CrHf₄W (space group P4/mmm) / PBEsol+DMFT / largest lasting moment of a d shell in the paramagnet 2.693 μB / largest instantaneous moment of a d shell 3.148 μB
CNTiV (space group R3m) / PBEsol+DMFT / largest lasting moment of a d shell in the paramagnet 0.188 μB / largest instantaneous moment of a d shell 1.756 μB / mass enhancement of the quasiparticles 1.254
CoMn (space group P4/mmm) / PBEsol+DMFT / largest lasting moment of a d shell in the paramagnet 2.773 μB / largest instantaneous moment of a d shell 3.189 μB
NiAu3 (space group P4/mmm) / PBEsol+DMFT / largest lasting moment of a d shell in the paramagnet 0.370 μB / largest instantaneous moment of a d shell 1.002 μB / mass enhancement of the quasiparticles 1.998
VNi (space group P4/mmm) / PBEsol+DMFT / largest lasting moment of a d shell in the paramagnet 0.243 μB / largest instantaneous moment of a d shell 1.908 μB / mass enhancement of the quasiparticles 1.395
D019 Ti3In (space group P63/mmc) / PBEsol+DMFT / largest lasting moment of a d shell in the paramagnet 0.240 μB / largest instantaneous moment of a d shell 1.691 μB / mass enhancement of the quasiparticles 1.300
NiPdTe₄ (space group P2/m), shear strain of +6.75% between the [001] and [010] directions / PBEsol+DMFT / largest lasting moment of a d shell in the paramagnet 0.078 μB / largest instantaneous moment of a d shell 1.012 μB / mass enhancement of the quasiparticles 1.093
GeMgMn (space group P4/nmm) / PBEsol+DMFT / largest lasting moment of a d shell in the paramagnet 3.009 μB / largest instantaneous moment of a d shell 3.288 μB